According to r2SCAN meta-GGA, Ba3Sr3Ag4 [Amm2] has a real dielectric function ε1(633 nm) of -7.3 and an Im(ε) at 633 nm of 8.5.
According to r2SCAN meta-GGA, tetragonal LaZrPt [P4/nmm] has a real dielectric function ε1(633 nm) of 0.56 and an Im(ε) at 633 nm of 20.
According to r2SCAN meta-GGA, orthorhombic TiRuP [Pnma] has a real dielectric function ε1(633 nm) of 6.8 and an Im(ε) at 633 nm of 27.
According to r2SCAN meta-GGA, tetragonal Au5ZnSb [P4/mmm] has a real dielectric function ε1(633 nm) of -16 and an Im(ε) at 633 nm of 12.
At the r²SCAN+U level, CaNiO3 [R-3c] shows a real dielectric function ε1(633 nm) of 2.4 and an Im(ε) at 633 nm of 8.3.
According to r2SCAN meta-GGA, cubic Pd2ZrGa [Fm-3m] has a real dielectric function ε1(633 nm) of 3.1 and an Im(ε) at 633 nm of 9.5.
At the r2SCAN meta-GGA level, tetragonal Rh2ZrGa [I4/mmm] shows a real dielectric function ε1(633 nm) of 13 and an Im(ε) at 633 nm of 19.
At the r2SCAN meta-GGA level, orthorhombic NiSbAs [Pmn21] shows a real dielectric function ε1(633 nm) of 6.2 and an Im(ε) at 633 nm of 35.
At the r2SCAN meta-GGA level, monoclinic CuFeS4 [P2/m] shows a real dielectric function ε1(633 nm) of 8.0 and an Im(ε) at 633 nm of 9.4.
According to r2SCAN meta-GGA, monoclinic AuZnGa2 [P21/m] has a real dielectric function ε1(633 nm) of -13 and an Im(ε) at 633 nm of 38.
At the r2SCAN meta-GGA level, orthorhombic LaZn2Al [Cmcm] shows a real dielectric function ε1(633 nm) of -2.2 and an Im(ε) at 633 nm of 31.
According to r2SCAN meta-GGA, tetragonal La2MgRh3Ge4 [P-4m2] has a real dielectric function ε1(633 nm) of -3.4 and an Im(ε) at 633 nm of 11.
At the r2SCAN meta-GGA level, ZnGe2P [Pmm2] shows a real dielectric function ε1(633 nm) of 11 and an Im(ε) at 633 nm of 6.4.
At the r2SCAN meta-GGA level, tetragonal Y2Pt3ZnGa4 [P-4m2] shows a real dielectric function ε1(633 nm) of -9.0 and an Im(ε) at 633 nm of 13.
According to r2SCAN meta-GGA, tetragonal Pd6AuZn2 [P42/mnm] has a real dielectric function ε1(633 nm) of -8.0 and an Im(ε) at 633 nm of 19.
According to r2SCAN meta-GGA, Hf2Ni2Cu3 [C2/m] has a real dielectric function ε1(633 nm) of -1.3 and an Im(ε) at 633 nm of 18.